Computed values

[r2SCAN molecular dynamics] rearranged form of bare monoclinic HfO2(001), then modified (added HCl: 0.9 per nm²), recoil ejection of H from the surface, kick along the outward normal to the H atom, which has 1 H-O bond to the surface and is outermost, 1.06 nm² cell at 0 K, one trajectory after a recoil of 5.566 eV: kinetic energy of H along the surface normal at t = 1.82 fs = 3.04 eV, kinetic energy of H along the surface normal at t = 4.69 fs = 0.92 eV, kinetic energy of H along the surface normal at t = 9.85 fs = 0.31 eV, kinetic energy of H along the surface normal at t = 17.45 fs = 0.21 eV